DFT results

[GFN1-xTB (tight binding)] B4NP2As (R3m, No. 160): lowest optical phonon at the zone centre (negative if imaginary) = 123.4 cm⁻¹
[PBEsol] HfAlC2 (P4/mmm): lowest optical phonon at the zone centre (negative if imaginary) = 156.4 cm⁻¹
[r2SCAN] ScPd2Cu (P4/mmm, No. 123): lowest optical phonon at the zone centre (negative if imaginary) = 138.2 cm⁻¹, resistivity from phonons at 300 K (in the basal plane) = 19.53 μΩ cm, resistivity from phonons at 300 K (along c) = 13.57 μΩ cm, electron-phonon coupling constant λ = 0.119, electrons' mean free path at 300 K = 41.28 nm
[SevenNet-0+D3(BJ) (machine-learned potential)] InGaS2Se (Cmc21), -1.5% uniaxial strain along [010]: lowest optical phonon at the zone centre (negative if imaginary) = 29.79 cm⁻¹
[r2SCAN] Ba2Zn2SiPb (P-6m2, No. 187): lowest optical phonon at the zone centre (negative if imaginary) = 45.66 cm⁻¹
[SG4] YOs2P2 (I4/mmm, No. 139): lowest optical phonon at the zone centre (negative if imaginary) = 56.22 cm⁻¹
[SevenNet-l3i5 (machine-learned potential)] ScAuC2 (Amm2, No. 38) (remark: doubtful: it relaxed to a cell whose proportions differ from the given one's by over 8%): lowest optical phonon at the zone centre (negative if imaginary) = -157.8 cm⁻¹
[r2SCAN] NH4Br (Imm2) (remark: doubtful: two programs disagree under PBEsol): lowest optical phonon at the zone centre (negative if imaginary) = -110.2 cm⁻¹
[CHGNet 0.3.0 (machine-learned potential)] PtAu2 (C2/m, No. 12), ε_[100] = -2.4%, uniaxial: lowest optical phonon at the zone centre (negative if imaginary) = 27.23 cm⁻¹
[PBEsol] Fe2BiSbO8 (Immm, No. 71), ε_[100] = +1.6%, uniaxial: lowest optical phonon at the zone centre (negative if imaginary) = 26.33 cm⁻¹
[HSE06] LaBiCu2O2Te2 (P4mm, No. 99), fixed LaYCu2O2Te2 cell: lowest optical phonon at the zone centre (negative if imaginary) = 26.76 cm⁻¹
[r2SCAN] MnSi2 (P6422): lowest optical phonon at the zone centre (negative if imaginary) = 86.18 cm⁻¹
[PET-OMat-S+D3(BJ) (machine-learned potential)] NaCd2AlS4 (I-42m, No. 121): lowest optical phonon at the zone centre (negative if imaginary) = 57.73 cm⁻¹
[PBEsol] Ba3As2 (P-3m1, No. 164): lowest optical phonon at the zone centre (negative if imaginary) = 66.55 cm⁻¹
[rVV10] SnPtS2Se2 (P-3m1, No. 164), -1% (0001) biaxial strain: lowest optical phonon at the zone centre (negative if imaginary) = 29.42 cm⁻¹
[r2SCAN] Sn3PbSi2 (Imm2, No. 44), (100) plane strained biaxially by +3.6%, remaining dimensions unchanged: lowest optical phonon at the zone centre (negative if imaginary) = 37.67 cm⁻¹
[r2SCAN] Al6As5Sb (Pmm2): lowest optical phonon at the zone centre (negative if imaginary) = 61.82 cm⁻¹, mean lattice thermal conductivity at 300 K = 48.96 W/(m K), mean lattice thermal conductivity at 300 K with a single isotope of each element = 49.51 W/(m K)
[HSE06] CsK2RbAu2P2 (Pm, No. 6), +1% (001) biaxial strain: lowest optical phonon at the zone centre (negative if imaginary) = 28.43 cm⁻¹
[r2SCAN] TaSi2C3 (Imm2): lowest optical phonon at the zone centre (negative if imaginary) = 165.2 cm⁻¹
[MACE-MPA-0 (machine-learned potential)] HfFe4Pd (F-43m), +2.25% shear strain between [110] and [001]: lowest optical phonon at the zone centre (negative if imaginary) = 117.9 cm⁻¹
[PET-OMat-S (machine-learned potential)] Sn4Se3Te (R-3m, No. 166), +1.5% (0001) biaxial strain: lowest optical phonon at the zone centre (negative if imaginary) = -48.85 cm⁻¹
[PET-OMAD-S (machine-learned potential)] MgHg2Pb2S5 (Imm2, No. 44): lowest optical phonon at the zone centre (negative if imaginary) = -37.39 cm⁻¹
[SevenNet-l3i5 (machine-learned potential)] Sc3TaO7 (C2221, No. 20): lowest optical phonon at the zone centre (negative if imaginary) = -80.78 cm⁻¹
[LDA] CsAgBr2 (R-3m, No. 166): lowest optical phonon at the zone centre (negative if imaginary) = 66.28 cm⁻¹